Simulation summary

CaIrO3-type Fe2O3, +2.4% isotropic strain within the (010) plane | r²SCAN-L | calculated band gap E_g 0.00 eV [experimental value: unstrained Fe2O3 (α): band gap = 2.2 eV (300 K, indirect)]
Hf4Se7Te in P3m1 | HSEsol | calculated band gap E_g 0.00 eV
In3AsS3 in Cm | sX-LDA | calculated band gap E_g 0.75 eV
NbMoSe4 (niobium molybdenum selenide) in R3m, under an applied pressure of 4 GPa | BEEF-vdW | calculated band gap E_g 0.00 eV
Zr2OsSi2 (zirconium osmium silicide) in C2/m | DFT-HSE06 | calculated band gap E_g 0.00 eV
BaRhBiO6 (barium rhodium bismuth oxide) in P312 | AM05 | calculated band gap E_g 0.00 eV
Mn2RhN (manganese rhodium nitride) in P-6m2 | HSEsol | calculated band gap E_g 0.00 eV
TaNb6WC4 (tantalum niobium tungsten carbide) in P3m1, -0.5% isotropic strain within the (0001) plane | DFT-HSE06 | calculated band gap E_g 0.00 eV
Ru5Ge2Si3 in P2/m, cell parameters taken from Co5Ge2Si3 | DFT-PBEsol | calculated band gap E_g 0.00 eV
L12 Mn3Ge in Pm-3m, +1.6% biaxial strain in the (111) plane, other dimensions held | DFT-r2SCAN | calculated band gap E_g 0.00 eV [experimental value: unstrained Mn3Ge (phase not stated): band gap = 0 eV (a metal, no gap)]
intermetallic Mn5Fe in Cm, -1.6% isotropic strain within the (100) plane | DFT-HSE06 | calculated band gap E_g 0.00 eV
LaAlTiO5 (lanthanum aluminum titanium oxide) in C2/c | DFT-HSE06 | calculated band gap E_g 5.13 eV
intermetallic TiCdMg2 in P4/mmm | HSE12+SOC | calculated band gap E_g 0.00 eV
NiAg2Cu2Ir2 in P1, Cm order with 82% unlike pairs | DFT-r2SCAN | calculated band gap E_g 0.00 eV
hexagonal WC, -1.5% isotropic strain within the (11-20) plane | DFT-HSE06 | calculated band gap E_g 0.00 eV [experimental value: unstrained WC (P-6m2): band gap = 0 eV (a metal, no gap)]
Ba3ZnTaNbO9 in P3m1 | evGW0@r²SCAN | calculated band gap E_g 5.06 eV